Formula  Symmetry  Method  Theoretical band gap [eV]
AlB2-type ZrB2  P6/mmm  N12-SX  0.00